First-principles data

We ran transition-state theory on HSE06-D3(BJ)//r2SCAN+rVV10 on the reaction H2(g) + Cl* → H* + HCl(g) (exchange with a surface group; the two bonds swap partners) at a surface Si atom on Cl-passivated Si(001)-(2×1) with +3.0% biaxial in-plane strain (in-plane supercell area 2.51 nm²) (remark: not checked against measurements) and found that its log₁₀ of the rate of crossing the barrier from the gas, per free site, in s⁻¹, at p = 1 Torr and T = 400 °C is -9.7, its log₁₀ of the rate of crossing the barrier from the gas, per free site, in s⁻¹, at p = 1 Torr and T = 600 °C is -6.5, its log₁₀ of the rate of crossing the barrier from the gas, per free site, in s⁻¹, at p = 1 Torr and T = 800 °C is -4.5 and its log₁₀ of the rate of crossing the barrier from the gas, per free site, in s⁻¹, at p = 1 Torr and T = 1000 °C is -3.1.
We ran transition-state theory on r2SCAN+rVV10 on the reaction O-SiHCl2* + H → O-SiHCl* + HCl (ligand's removal by a hydrogen atom; following O-H* + SiHCl3 → O-SiHCl2* + HCl; the grafted Si is bonded to one O of the surface) on α-cristobalite SiO₂(101) at a hydroxyl coverage of 4.9 nm⁻² (one OH per silanol Si) (A_cell = 1.63 nm²) (remark: not checked against measurements) and found that its base-10 logarithm of the forward reaction rate (s⁻¹ per vacant site) for the gaseous reactant at 1 Torr and 100 °C is -2.5, its base-10 logarithm of the forward reaction rate (s⁻¹ per vacant site) for the gaseous reactant at 1 Torr and 200 °C is -0.8, its base-10 logarithm of the forward reaction rate (s⁻¹ per vacant site) for the gaseous reactant at 1 Torr and 300 °C is 0.3 and its base-10 logarithm of the forward reaction rate (s⁻¹ per vacant site) for the gaseous reactant at 1 Torr and 400 °C is 1.1.